DFT results

* K2PtCl6-type potassium hexachlorotitanate (111), 22.5 Å thick: r2SCAN meta-GGA conduction band minimum below the vacuum level 4.6 eV
* In2SnBr2I2 [C2/m], (010) surface, 10.8 Å film: HSE06 hybrid DFT conduction band minimum below the vacuum level 3.8 eV
* YAlCO (112̄0) [P6₃mc, hexagonal], 3.4 Å thick: GGA-PBEsol conduction band minimum below the vacuum level 2.1 eV
* Mg₂Cd₂S₃Te (112̄0) [P3m1, trigonal], 6.3 Å thick: DFT-LDA conduction band minimum below the vacuum level 3.7 eV
* lithium borocarbide (LiBC) [P6₃/mmc, hexagonal], (112̄0) slab, 8.2 Å thick: revTPSS conduction band minimum below the vacuum level 3.2 eV
* alumina (Al₂O₃) [P2₁/c, monoclinic], (010) slab, 12.0 Å thick: GGA-PBEsol conduction band minimum below the vacuum level 4.1 eV; vs experimental value: Al2O3 (phase not stated): electron affinity = 1 eV
* Fr₂RbSb (0001) [P6₃/mmc, hexagonal], 6.0 Å thick: mBEEF conduction band minimum below the vacuum level 1.7 eV
* Mg₂HgSe₃ (010) [Cc, monoclinic], 19.1 Å thick: r2SCAN meta-GGA conduction band minimum below the vacuum level 4.4 eV
* Mo₂SSe₂Te [C2/m, monoclinic], nanosheet, 1L: HSE06+D3 (remark: doubtful) conduction band minimum below the vacuum level 3.3 eV
* RuSe2 [C2/m], sheet, 3 layers: DFT-LDA conduction band minimum below the vacuum level 4.6 eV
* Zn3S2Se [P31m], (10-10) surface, 11.5 Å film: r2SCAN meta-GGA conduction band minimum below the vacuum level 3.4 eV
* ordered Hg₀.₅Zn₀.₅Se (110) [I4̄2d, tetragonal], 8.3 Å thick: GGA-PBEsol conduction band minimum below the vacuum level 4.4 eV
* Si₂CGe (100) [Fmm2, orthorhombic], 7.0 Å thick: HSE06 hybrid DFT conduction band minimum below the vacuum level 4.1 eV
* ordered CdS₀.₆Se₀.₄ (010) [Imm2, orthorhombic], 10.5 Å thick: r2SCAN meta-GGA conduction band minimum below the vacuum level 4.2 eV
* silver nitrate (AgNO₃) [P2₁2₁2, orthorhombic], (001) slab, 10.2 Å thick: r2SCAN meta-GGA conduction band minimum below the vacuum level 4.2 eV
* Sc₂GeTe₄ (001) [P1̄, triclinic], 12.8 Å thick: HSE03+SOC conduction band minimum below the vacuum level 4.5 eV
* LaTaN2O [P21/m], (010) surface, 3.9 Å film: HSE06 hybrid DFT conduction band minimum below the vacuum level 1.3 eV
* InGeTe3 [R-3], sheet, 1 layer: rVV10 conduction band minimum below the vacuum level 4.7 eV
* Li₂CaAg₂As₂ (101̄1) [R3̄m, rhombohedral], 11.2 Å thick: DFT-LDA conduction band minimum below the vacuum level 3.8 eV
* ThSe₂Cl₂ [C2/m, monoclinic], nanosheet, 2L: vdW-DF-cx conduction band minimum below the vacuum level 4.4 eV
* B₂S₂O₉ [C2, monoclinic], nanosheet, 1L: rVV10 conduction band minimum below the vacuum level 3.0 eV
* Mn₂SnF₆ (112̄0) [P3̄1m, trigonal], 8.3 Å thick: HSE03 conduction band minimum below the vacuum level 2.2 eV
* ordered Mg₀.₂₅Zn₀.₇₅S (010) [Cm, monoclinic], 7.7 Å thick: r2SCAN meta-GGA conduction band minimum below the vacuum level 3.1 eV
* Pb₄SnTe₅ (100) [Immm, orthorhombic], 4.5 Å thick: r2SCAN meta-GGA conduction band minimum below the vacuum level 3.5 eV